formula & system & theory & remark & log10 of the equilibrium fractional coverage by the intact molecule, ignoring reactions (400 °C) \\
\hline
adsorbate-free amorphous HfO$_2$ & MoO2Cl2 adsorbed on a full inhibitor layer of (dimethylamino)trimethylsilane (bound by SiMe3(NMe2) → SiC3H9* + C2H6N*; 0.8 per nm²), 1.19 nm² cell, gas at 10 Pa & transition-state theory on optB88-vdW//r²SCAN+rVV10 & not checked against measurements; one patch of a glass that a learned potential made; with estimated vibrations & -2.8 \\